## Cu3Au4Al [I4/mmm]
DFT (r2SCAN) results
DOS at the Fermi level: 0.28 per eV per atom

## ZrNbCo [Fmmm]
DFT (r2SCAN) results
DOS at the Fermi level: 0.93 per eV per atom